## two H on one O site, (2H)_O, in amorphous InGaZnO4 with a low density of 4.75 g/cm³, site-averaged
r²SCAN + transition-state theory results
remark: a learned potential made the glass; not checked against measurements
log10 of the jump rate in Hz at 100 °C, lowest-barrier H hop between metal neighbours, charge state 0: 3.0
log10 of the jump rate in Hz at 250 °C, lowest-barrier H hop between metal neighbours, charge state 0: 6.0
log10 of the jump rate in Hz at 400 °C, lowest-barrier H hop between metal neighbours, charge state 0: 7.6

## one F atom replacing one O atom in amorphous In-Ga-Zn oxide (In:Ga:Zn atomic ratio 4:2:3), site-averaged
DD-PBE0 + transition-state theory with r²SCAN prefactors results
remark: a learned potential made the glass; not checked against measurements; a lower hop is often missed; one hop doesn't show how mobile it is
log10 of the lowest-barrier hop rate per second, charge +1, F moving to another site, at 100 °C: -9.4
log10 of the lowest-barrier hop rate per second, charge +1, F moving to another site, at 250 °C: -2.9
log10 of the lowest-barrier hop rate per second, charge +1, F moving to another site, at 400 °C: 0.7

## O vacancy in amorphous In–Ge–O with a cation ratio In:Ge of 5:1, site-averaged
r²SCAN + transition-state theory results
remark: a learned potential made the glass; not checked against measurements; leaves out hops that are too fast for the theory, which lowers the mean
order of magnitude (log10) of the per-second rate of the vacancy's lowest-barrier move at 100 °C, charge state +2: 4.4
order of magnitude (log10) of the per-second rate of the vacancy's lowest-barrier move at 250 °C, charge state +2: 6.8
order of magnitude (log10) of the per-second rate of the vacancy's lowest-barrier move at 400 °C, charge state +2: 8.1

## O vacancy binding two H atoms in amorphous In-Ga-Zn-O (In:Ga:Zn = 2:1:1), site-averaged
HISS + transition-state theory with r²SCAN prefactors results
remark: a learned potential made the glass; not checked against measurements; a larger cell would probably lower r2SCAN's barrier at some sites
log10 hop frequency per second over the lowest barrier taking two H bonded to metals to H2, charge 0, 100 °C: -8.2
log10 hop frequency per second over the lowest barrier taking two H bonded to metals to H2, charge 0, 250 °C: -1.9

## V_O in amorphous In-Hf-Zn-O (In:Hf:Zn = 3:1:2 at. ratio), site-averaged
r²SCAN + transition-state theory results
remark: a learned potential made the glass; not checked against measurements
order of magnitude (log10) of the per-second rate of the vacancy's lowest-barrier move at 100 °C, charge state +2: 5.6

## an O vacancy in amorphous In-Zn oxide (In:Zn = 1:2), mean over sites
HSE06 + transition-state theory with r²SCAN prefactors results
remark: a learned potential made the glass; not checked against measurements
order of magnitude (log10) of the per-second rate of the vacancy's lowest-barrier move at 100 °C, charge state +2: 6.0
order of magnitude (log10) of the per-second rate of the vacancy's lowest-barrier move at 250 °C, charge state +2: 8.0
order of magnitude (log10) of the per-second rate of the vacancy's lowest-barrier move at 400 °C, charge state +2: 9.2

## two H trapped at one O vacancy in amorphous In–Zn–O with an In:Zn cation ratio of 1:5, site-averaged
HSE06 + transition-state theory with r²SCAN prefactors results
remark: a learned potential made the glass; not checked against measurements; in r2SCAN it would probably ionise first at some sites; a larger cell would probably lower r2SCAN's barrier at most sites
log10 hop frequency per second over the lowest barrier taking two H bonded to metals to H2, charge 0, 100 °C: -4.6
log10 hop frequency per second over the lowest barrier taking two H bonded to metals to H2, charge 0, 250 °C: 0.6

## interstitial H in amorphous In-Ga-Zn oxide (In:Ga:Zn = 2:1:3), mean over sites
HISS + transition-state theory with r²SCAN prefactors results
remark: a learned potential made the glass; not checked against measurements; leaves out hops that are too fast for the theory, which lowers the mean
common logarithm of the proton jump frequency in s⁻¹ from one O to another over the lowest barrier, charge state +1, at 250 °C: 7.6
common logarithm of the proton jump frequency in s⁻¹ from one O to another over the lowest barrier, charge state +1, at 400 °C: 8.8